| formula | symmetry | system | theory | result |
|---|---|---|---|---|
| In$_{2}$SeS | #8 | - | GLLB-SC | calculated energy band gap 2.00 eV |
| Ge$_{2}$As$_{2}$Te$_{5}$ | #164 | Al atom occupying a Ge lattice site (AlGe), 1/8 substitution | DFT (LDA) | calculated energy gap between occupied and unoccupied states 0.000 eV |